DFT results

## Ti3Ru2Al [P4/mmm]
PBEsol results
B<sub>0</sub>: 178 GPa

## PtCuAl [P3m1]
EAM (force field) results
remark: doubtful: it relaxed to a cell whose proportions differ from the given one's by over 8%
B<sub>0</sub>: 147 GPa

## CdCl<sub>2</sub> [Pnnm]
PBEsol results
B<sub>0</sub>: 33 GPa

## rutile GeO<sub>2</sub> [P4<sub>2</sub>/mnm]
PBEsol results
B<sub>0</sub>: 231 GPa
measured: bulk modulus 265 GPa (rutile type, K' fixed at 4, high-pressure X-ray diffraction)

## MgCdZnS3 [P3m1]
PET-OMAD-S (machine-learned potential) results
B<sub>0</sub>: 62 GPa

## LiGaSi [F-43m]
PBEsol results
B<sub>0</sub>: 63 GPa

## Hf<sub>2</sub>RuC [P6<sub>3</sub>/mmc]
MACE-MPA-0 (machine-learned potential) results
B<sub>0</sub>: 165 GPa

## zinc-blende AlP [F-43m]
PBEsol results
B<sub>0</sub>: 87 GPa
measured: bulk modulus 95 GPa